When aniline adsorbed on bare β-Si3N4(10-10) (associative (non-dissociative) adsorption at 0.76 nm⁻²) is calculated with r2SCAN+rVV10 (remark: at best metastable, as a reacted form is lower in r2SCAN+rVV10; a bond of the surface opens), the d$_{min}$(N_ads-Si_surf) is 1.94 Å, the maximum adsorption-induced C–N bond length change is 0.069 Å, the largest Δr(C–C) upon adsorption is -0.016 Å and the maximum adsorption-induced N–H bond length change is 0.014 Å.